Compound & Case & Theory & Remark & Result \\
\hline
OH-terminated α-cristobalite SiO$_2$(101) with 4.9 single Si-OH groups per nm² & band of the Si-O stretch of OH bonded to Si (mixed with the bend of OH bonded to Si; motion of the slab's own bonds; 5 modes per cell) at the reacting site before the step O-SiMe3* + ZrCl4 → O-ZrCl3* + SiMe3Cl (earlier: SiMe3(NMe2) binds at O-H and loses NMe2 as HNMe2), 1.6 nm² cell & PBEsol & - & average length of the stretching bonds 1.640 Å \\
clean monoclinic HfO$_2$(001) & ordered monolayer of the carboxylic acid C12H25NO2 (R-COOH → RCOO* + H*, R = 11-aminoundecyl, H* on a surface anion), 2.53 molecules per nm², 2 per cell & r2SCAN+rVV10 on rev-vdW-DF2 geometries & not checked against measurements; the surface may rebuild to a lower form; includes a rearrangement of the surface & average reaction energy per adsorbate (uncoated surface and gas as reference, negative = favourable) -3.77 eV \\